Calculated properties

- wurtzite zinc monoxide, (Li_i + Ag_Zn) complex, charge +1, spin 1/2, about Cs symmetry, nucleus: Zn with 4 O at 1.94 to 2.03 Å, 2.79 Å from the atom with the most spin: DD-PBE0 on HSE06 geometries (remark: the isotropic part lacks core polarization) isotropic part of the zinc-67 hyperfine coupling -10.3 MHz, ⁶⁷Zn dipolar hyperfine coupling T (A∥ = a_iso + 2T) -1.27 MHz